Computed values

crystal	symmetry	functional	formation energy from the elements [eV atom⁻¹]
ScNiAs	Pnma, no. 62	r²SCAN	-1.09
HfZrBi	P4/nmm, no. 129	r2SCAN+rVV10	-0.22